Q: What does r²SCAN+rVV10 give for LaNi2(111)/Fe2O3(0001) (remark: this method failed a lab check: work of separation)?
A: The work of separation is 3.49 J/m².

Task: estimate the r²SCAN+rVV10 with HSE06 band edges result for BaO2(001) on SiC(100) [F-43m].
Answer: valence band lineup (BaO2 measured from SiC) 0.109 eV and conduction band lineup (BaO2 measured from SiC) 1.74 eV

Task: estimate the r²SCAN+rVV10 result for KBr(110) with an Ag(111) overlayer (remark: this method failed a lab check: a work of adhesion's change between two substrates).
Answer: work of separation 0.420 J/m², Wad (capped at 2γ_metal) 0.418 J/m² and Young–Dupré contact angle 131 degrees

Q: What does r²SCAN with HSE06 band edges give for the Pb/ZnS(001) metal-semiconductor junction (remark: this method failed a lab check: a barrier's change between two contacts on one III–V crystal; this method failed a lab check: a barrier's change between two nitrides or other such compounds on Si or Ge)?
A: The electron injection barrier is 1.54 eV and the hole injection barrier is 1.82 eV.

Task: estimate the hybrid DFT (HSE06) result for Zn2GaO2N in P63mc.
Answer: calculated direct gap Eg^dir 2.51 eV and calculated band gap with SOC 2.50 eV

Q: What does r²SCAN+rVV10 with HSE06 band edges give for NaLuS2(0001) on InSe(0001) [P-6m2]?
A: The valence band lineup (NaLuS2 measured from InSe) is 0.919 eV and the conduction band lineup (NaLuS2 measured from InSe) is 3.07 eV.

Task: estimate the HSE06+SOC result for the AlGaN (Al content 18.75%)–In0.1875Al0.125Ga0.6875N heterointerface, (10−10) orientation, at the in-plane lattice constant of Al0.1875Ga0.8125N (remark: this method failed a lab check: barrier for holes).
Answer: valence band lineup (Al0.1875Ga0.8125N measured from In0.1875Al0.125Ga0.6875N) -0.243 eV

Q: What does r²SCAN+rVV10 give for Au(111)/Cu2ZnGeSe4(103)?
A: The closest atomic contact across the interface is 2.50 angstrom and the interfacial dipole energy is 0.314 eV.